r2SCAN meta-GGA run on Cu3SbS4 in Pmn21, Cd substituting for Sb, 1 in 4 finished: DOS near EF (about ±0.4 eV) = 0.419 states/eV per atom
SevenNet-l3i5 (machine-learned potential) run on Ta2SnSe4 in Imm2 finished: formation energy from the elements = -0.7 eV atom⁻¹